Q: What does SevenNet-l3i5 (machine-learned potential) give for substitutional Zn on the Li site (next to 1 As, 3 Li and 2 Sb) in ordered CsLi$_{2}$As$_{0.5}$Sb$_{0.5}$ in Pmm2 (on 1 of 16 sublattice sites)?
A: The substitution energy is 0.48 eV.

Q: What does DFT-LDA give for substitutional Si on the Ga site (site 1 of 2) in indium gallium arsenide In$_{2}$GaAs$_{3}$ in R3 (on 1 of 4 sublattice sites) (remark: doubtful: it includes the strain energy of another functional's geometry)?
A: The substitution energy is 1.17 eV.

Q: What does r2SCAN meta-GGA give for substitutional Cd on the Hg site (site 5 of 5) in Hg$_{5}$Zn$_{2}$Se$_{2}$Te$_{5}$ in Cm (on 1 of 15 sublattice sites) (remark: doubtful: it includes the strain energy of another functional's geometry)?
A: The substitution energy is -0.71 eV.

Q: What does rev-vdW-DF2 give for Bi substituting for Sn (site 2 of 5) in Sn5Ge8Si in Cm (1 in 15) (remark: doubtful: it includes the strain energy of another functional's geometry)?
A: The substitution energy is 0.79 eV.

Q: What does WC give for substitutional Si on the Ge site (site 1 of 5) in titanium gallium germanide Ti$_{4}$GaGe$_{7}$ in C2 (on 1 of 28 sublattice sites) (remark: doubtful: it includes the strain energy of another functional's geometry)?
A: The substitution energy is -0.12 eV.

Task: estimate the PET-MAD-S 1.6 (machine-learned potential) result for Se substituting for Te in Nb5Te in C2/m (1 in 4).
Answer: substitution energy -0.28 eV

Q: What does r2SCAN meta-GGA give for substitutional Pt on the Ir site in L12 TaIr$_{3}$ in Pm$\bar{3}$m (on 1 of 24 sublattice sites)?
A: The substitution energy is 0.07 eV.

Q: What does rVV10 give for substitutional As on the Se site (site 2 of 3) in ordered PtSe$_{1.2}$Te$_{0.8}$ in P$\bar{1}$ (on 1 of 12 sublattice sites)?
A: The substitution energy is 0.13 eV.

Q: What does r2SCAN meta-GGA give for substitutional Ta on the Nb site in strontium aluminum niobium oxide SrAlNbO$_{5}$ in C2/c (on 1 of 4 sublattice sites)?
A: The substitution energy is -0.83 eV.

Q: What does DFT (PBEsol) give for Br substituting for S (3-fold site) in TlCuHfS3 in Cmcm (1 in 18)?
A: The substitution energy is 0.62 eV.

Task: estimate the PET-OMat-S (machine-learned potential) result for substitutional Si on the Ni site in L12 Ni$_{3}$Fe in Pm$\bar{3}$m (on 1 of 24 sublattice sites).
Answer: substitution energy -0.83 eV

Q: What does MACE-MPA-0+D3(BJ) (machine-learned potential) give for substitutional Bi on the S site in ordered ZrS$_{0.4}$Se$_{1.6}$ in P$\bar{1}$ (on 1 of 4 sublattice sites)?
A: The substitution energy is 2.31 eV.

Task: estimate the OFR2 result for substitutional Pt on the Au site in L12 Au$_{3}$Cu (on 1 of 24 sublattice sites) (remark: doubtful: it includes the strain energy of another functional's geometry).
Answer: substitution energy -0.23 eV

Q: What does BEEF-vdW give for Sb substituting for Si in Sr3Fe3Si2NbO14 in P321 (1 in 6) (remark: not the ground state; doubtful: it includes the strain energy of another functional's geometry)?
A: The substitution energy is 5.74 eV.

Q: What does HSE06 hybrid DFT give for substitutional Hf on the Y site in yttrium copper oxide YCuO$_{3}$ in Pnma (on 1 of 8 sublattice sites) (remark: doubtful: it includes the strain energy of another functional's geometry)?
A: The substitution energy is -1.04 eV.

Task: estimate the r²SCAN+D3(BJ) result for Sb substituting for Se (site 3 of 3) in Hf3Sn2S7Se3 in P3m1 (1 in 9).
Answer: substitution energy 1.92 eV

Q: What does DFT (PBEsol) give for substitutional Ru on the Bi site in strontium bismuth oxide SrBi$_{2}$O$_{6}$ in P$\bar{3}$1m (on 1 of 6 sublattice sites)?
A: The substitution energy is -0.30 eV.

Task: estimate the r2SCAN meta-GGA result for substitutional K on the Cs site in tetragonal CsO$_{2}$ in I4/mmm (on 1 of 8 sublattice sites).
Answer: substitution energy 0.16 eV

Task: estimate the DFT (PBEsol) result for substitutional Zn on the Fe site in Hf-Cr-Fe-Al compound HfCrFeAl in F$\bar{4}$3m (on 1 of 8 sublattice sites).
Answer: substitution energy 1.49 eV

Q: What does r²SCAN+SOC give for substitutional Au on the Zn site in Ca-Zn-Al compound Ca$_{2}$Zn$_{3}$Al in P6$_{3}$/mmc (on 1 of 18 sublattice sites) (remark: doubtful: it includes the strain energy of another functional's geometry)?
A: The substitution energy is -1.09 eV.

Q: What does HSE06 hybrid DFT give for substitutional Nb on the Sn site in strontium tin oxide Sr$_{2}$SnO$_{4}$ in Cmce (on 1 of 4 sublattice sites) (remark: doubtful: it includes the strain energy of another functional's geometry)?
A: The substitution energy is -2.86 eV.

Q: What does HSE06 hybrid DFT give for substitutional Na on the Ca site in brownmillerite Ca$_{2}$Al$_{2}$O$_{5}$ (on 1 of 8 sublattice sites) (remark: doubtful: it includes the strain energy of another functional's geometry)?
A: The substitution energy is 5.15 eV.

Q: What does r²SCAN+rVV10 give for substitutional Ge on the Li site in layered LiNbO$_{2}$ (on 1 of 8 sublattice sites)?
A: The substitution energy is 7.25 eV.

Q: What does N12 give for substitutional In on the Hg site in Ba-Hg compound Ba$_{2}$Hg in I4/mmm (on 1 of 9 sublattice sites)?
A: The substitution energy is 0.17 eV.